{"formula": "a 4-atom Rh cluster on bare TiN(111), ending in Ti", "case": "lowest form found, unreacted with the surface", "xc": "RPBE", "remark": "the same calculation in r2SCAN+rVV10 missed its lab check; a larger cell may hold a lower, longer shape; the program warned about an electronic state; the slab's magnetism may be an artefact", "binding energy per atom against isolated adatoms (positive if bound) [eV]": 0.09, "energy to detach one atom as an isolated adatom [eV]": 0.13}
{"formula": "bare Cu(111)", "case": "methoxo(methyl)bis(methylcyclopentadienyl)hafnium adsorbed on a full inhibitor layer of pyridine (bound by pyridine → C5H4N* + ½ H2; 4.7 per nm²), 1.48 nm² cell, gas at 10 Pa", "xc": "transition-state theory on r²SCAN+rVV10", "remark": "not checked against measurements; with estimated vibrations", "log10 of the equilibrium fractional coverage by the intact molecule, ignoring reactions (250 °C)": -8.9}
{"formula": "clean (111)-oriented platinum surface", "case": "one impact of a neutral 4 eV Xe atom, snapshot at maximum force on the projectile, 45° off normal, 0 K slab, initial line of flight 0.92 and 1.05 Å from two outermost-layer Pt atoms", "xc": "RPBE on r²SCAN geometries", "remark": "not checked against measurements; one trajectory, not a mean", "potential energy (relative to the slab at rest and the projectile far away) [eV]": 2.71}
{"formula": "BClBr + Cl⁻ channel of DEA to gaseous BCl2Br", "xc": "PBE0-D3(BJ)//ωB97X-D3(BJ)", "remark": "not checked against measurements", "thermochemical threshold energy at 0 K [eV]": 1.47}
{"formula": "bare Si(100) with tilted surface dimers in a p(2×2) arrangement", "case": "etch step (*Si)2(*SiF)SiF → (*Si)2SiF2 + *Si (F moving from its neighbour; once the site has reacted with 1 F2), in-plane supercell area: 1.18 nm2", "xc": "r²SCAN+rVV10", "zero-point correction to the activation barrier [eV]": -0.04, "zero-point correction to the reaction energy [eV]": -0.02}
{"formula": "wurtzite GaN", "sg": "P63mc, hexagonal", "case": "complex formed by a vacant nitrogen site and a tin dopant on a gallium site (VN–SnGa), net spin moment: 0 μB for charge +2, 1 μB for charge +1", "xc": "r²SCAN", "remark": "such energies were too low in their lab check", "vertical photoionization energy (electron release from charge +1) [eV]": 1.21, "vertical emission energy if radiative (hole capture at charge +1) [eV]": 1.16}
{"formula": "gas-phase EI fragmentation pathway HfF4(NH3) + e⁻ → HfF3(NH3) + F⁺ + 2e⁻", "xc": "ωB97M-V//ωB97X-D3(BJ)", "remark": "not checked against measurements", "thermochemical threshold energy at 0 K [eV]": 24.50}
{"formula": "WF6 on fluorinated bixbyite In2O3(111) (3.4 bridging F/nm²)", "case": "adsorbed without dissociation, 0.56/nm²", "xc": "r²SCAN+rVV10", "remark": "not checked against measurements; at best metastable, as a reacted form is lower in r2SCAN+rVV10; a bond of the surface opens", "adsorption energy (negative if bound) [eV]": -1.66}
{"formula": "amorphous InGaZnO4 with a low mass density of 5.24 g cm⁻³", "case": "O atom (bonded to 1 In and 2 Ga; 3.52 Å from the defect) at an O vacancy holding two H (charge 0; as two H on metals; the missing O was bonded to 2 Ga and 1 Zn; nearest metals Ga at 1.7 Å, Ga at 1.9 Å, Zn at 3.4 Å, In at 3.9 Å and Ga at 4.1 Å)", "xc": "r²SCAN", "remark": "such values missed their lab check; a learned potential made the glass", "quadrupole coupling C_Q of ¹⁷O [MHz]": 5.75, "field-gradient asymmetry η": 0.31}
{"formula": "bare monoclinic HfO2(-111)", "case": "C atom (bonded to 3 H and C; one of 2 alike) of intact adsorbed iPrOH, coverage 0.76 per nm²", "xc": "PBEsol ΔSCF on r²SCAN+rVV10 geometries", "remark": "not checked against measurements", "core-level C 1s binding-energy shift (relative to C bonded to 3 H and C in gaseous iPrOH) [eV]": -0.25}
{"formula": "Si2N2O", "sg": "Cmc21, orthorhombic", "case": "vacant nitrogen site (VN), net spin moment: 0 μB for charge +1, 1 μB for charge 0", "xc": "r²SCAN", "remark": "the same atoms are lower as another defect; such barriers missed their lab check, and real ones can be far lower", "Marcus capture barrier (electron capture at charge +1) [eV]": 0.70, "classical capture barrier from the configuration-coordinate curves (hole capture at charge 0) [eV]": 0.32, "Marcus capture barrier (hole capture at charge 0) [eV]": 0.18}
{"formula": "gas-phase reaction Mo(NtBu)2(NMe2)2 + H2 → Mo(NtBu)2H(NMe2) + HNMe2", "xc": "PBE0-D3(BJ)", "remark": "not checked against measurements", "reaction enthalpy at 298 K [kJ/mol]": 46.8, "reaction entropy at 298 K and 1 bar [J/(mol K)]": 55}
{"formula": "the reaction Ni(dmap)2* → Ni(dmap)* + dmap* on Ni-terminated δ-Ni2Si(100) (axes b < a < c)", "case": "dmap: 1-dimethylamino-2-propoxide", "xc": "RPBE//rev-vdW-DF2", "remark": "this method puts whole depositions too far uphill", "reaction energy (each species adsorbed separately) [eV]": -1.87}
{"formula": "the gas-phase reaction PH → P + H", "xc": "PBE0-D3(BJ)", "P-H distance to the leaving ligand in the reactant [Å]": 1.427, "total Wiberg-Mayer bond order to the leaving ligand": 1.00, "relaxed force constant of the bond that breaks [N/m]": 323, "Bader charge on the leaving ligand in the reactant [e]": -0.52, "electronic dissociation energy to unrelaxed fragments [kJ/mol]": 310}
{"formula": "pair of neutral C and Cl atoms in vacuum", "case": "most stable electronic state found", "xc": "scalar-relativistic r²SCAN", "highest occupied orbital energy (0.35 Å apart) [eV]": -2.99, "highest occupied orbital energy (0.4 Å apart) [eV]": -3.04, "highest occupied orbital energy (0.45 Å apart) [eV]": -3.01, "highest occupied orbital energy (0.5 Å apart) [eV]": -2.94, "highest occupied orbital energy (0.6 Å apart) [eV]": -3.35, "highest occupied orbital energy (0.7 Å apart) [eV]": -4.00}
{"formula": "thermal-mode ALD of MoSi2, step 1 Mo(C6H6)2, step 2 Si2Cl6, step 3 H2, on the Si-terminated tetragonal MoSi2(112) growth surface", "case": "doses: 10 Pa for 2 s then 100 Pa for 10 s then 100 Pa for 10 s, with 5 s purges", "xc": "a mean-field microkinetic model on optB88-vdW//rev-vdW-DF2 (worse than guessing on published processes)", "remark": "this model missed its lab check; the model has no sink for the precursor's carbon, so any that stays limits growth; some by-products' volatility is assumed; no growth of MoSi2, with solid SiC favoured; that may be false, as this functional puts deposition too far uphill; the lack of growth may be false, as a ligand can't leave in the model", "net Mo growth per cycle (100 °C) [atoms/nm²]": 0.00, "net Si growth per cycle (100 °C) [atoms/nm²]": 0.00, "net Mo growth per cycle (200 °C) [atoms/nm²]": 0.00, "net Si growth per cycle (200 °C) [atoms/nm²]": 0.00}
{"formula": "TeH + Cl⁻ channel of DEA to gaseous TeHCl", "xc": "B2GP-PLYP-D3(BJ)//ωB97X-D3(BJ)", "remark": "not checked against measurements", "thermochemical threshold energy at 0 K [eV]": -1.11}
{"formula": "amorphous In-Ga-Zn-O (In:Ga:Zn = 1:3:6)", "case": "Zn atom (neighbours O at 1.93, 1.98, 2.07 and 2.09 Å; H at 1.83 Å; nearest metal Ga at 2.84 Å; 1.83 Å from the defect) at interstitial H (charge 0; as H on metal; nearest metals Zn at 1.8 Å, Zn at 1.8 Å, Ga at 2.9 Å, Ga at 2.9 Å and Zn at 3.2 Å)", "xc": "LAK on r²SCAN geometries", "remark": "a learned potential made the glass; the structure isn't a minimum in HSE06; the isotropic part lacks core polarization; this form is never the stable one in HSE06", "isotropic ⁶⁷Zn hyperfine coupling [MHz]": -43.4, "principal ⁶⁷Zn hyperfine value (smallest in size) [MHz]": -31.4, "principal ⁶⁷Zn hyperfine value (middle in size) [MHz]": -46.0, "principal ⁶⁷Zn hyperfine value (largest in size) [MHz]": -52.7}
{"formula": "an N vacancy near the interface of Si3N4 on the polar faces of GaN", "case": "6.0 Å into the GaN from interface 2, the N face, (000-1), of GaN against Si3N4, at a site bonded to 4 Ga", "xc": "HSE", "remark": "one site in one model; a metastable level; this method missed its lab check", "vertical level above valence band of GaN (charge +3 to +2) [eV]": 1.27, "relaxation energy after the vertical transition (charge +3 to +2) [eV]": 0.92, "mass-weighted displacement ΔQ between the charge states (+3/+2) [amu^½ Å]": 3.9}
{"formula": "amorphous In-Zn oxide (In:Zn = 1:5)", "case": "O atom (bonded to 4 Zn; 3.48 Å from the defect) at interstitial H (charge +1; as a hydroxyl; nearest metals Zn at 2.4 Å, Zn at 2.4 Å, Zn at 2.4 Å, Zn at 2.5 Å and Zn at 2.5 Å)", "xc": "LAK on r²SCAN geometries", "remark": "such values missed their lab check; a learned potential made the glass; the sign means little, as η is near 1", "quadrupole coupling C_Q of ¹⁷O [MHz]": 1.42}
{"formula": "regular Hf–O bond near the interface between amorphous InGaZn4O7 and amorphous HfO2 on top of it", "case": "1.7 Å into the amorphous HfO2 from interface 2, total charge 0, reaction: Hf-O + H2 → Hf-H + H-O", "xc": "HISS + transition-state theory with a kT/h prefactor", "remark": "one path at one site in one model; not checked against measurements", "log10 of the zero-point-corrected forward rate per second (at 125 °C)": 8.5, "log10 of the zero-point-corrected forward rate per second (at 400 °C)": 10.5, "log10 of the zero-point-corrected reverse rate per second (at 125 °C)": 5.4, "log10 of the zero-point-corrected reverse rate per second (at 400 °C)": 8.7}
{"formula": "interstitial H at the coincidence interface of Al3Sc(111) with Si-terminated 3C-SiC(111)", "case": "Γ = 1/1.16 atoms/nm², 4:13 interface supercell, twisted by 13.9°, SiC lattice strained 4.1% and 4.1%", "xc": "r²SCAN", "remark": "not checked against measurements; an idealized interface, with no sites tried inside the SiC", "segregation energy from an interstitial site in bulk Al3Sc (negative if bound) (most stable site) [eV]": -0.96}
{"formula": "Si-Si bond cleavage in Si(SiH3)2(OH)-SiH3 (a cluster model of silicon) by HF in aqueous solution", "case": "6 additional explicit water molecules, 1 M etchant, associative mechanism", "xc": "ωB97M-V/C-PCM//B3LYP-D4", "remark": "this method missed its lab check; the change with temperature is unreliable", "log10 of the Eyring rate per bond in s⁻¹ (80 °C, 1 mol/L of etchant)": -4.5}
{"formula": "SiO2(101) (α-cristobalite, 4.9 single silanols/nm²)", "case": "reaction O-H* + Si2Cl6 → O-SiCl3* + SiHCl3 (first ligand exchange; SiCl3 = trichlorosilyl), computational cell spanning 1.63 nm^2", "xc": "r²SCAN+rVV10", "remark": "charges from the smooth valence density", "Bader charge of the reacting O atom at the transition state [e]": -1.57, "Bader charge of the reacting H atom at the transition state [e]": 0.62}